DFT results

- triclinic C10H5ClO3 [No. 2]: r2SCAN+rVV10 G-modulus 6.8 GPa, E-modulus 17.7 GPa, Poisson's ratio 0.30, mass per unit volume 1.74 g/cc, K 14.0 GPa, Ranganathan–Ostoja-Starzewski anisotropy index 3.0
- hexagonal O3W [No. 193]: r2SCAN electric field gradient Vzz at W 22.0 ×10²¹ V/m², EFG asymmetry parameter η at the W site 0.13